DFT results

- Cd3Tl2Sb3 (20-1) (C2/m), top layer Tl, then Cd: r2SCAN+rVV10 direction-averaged surface stress (tensile positive) 0.7 N/m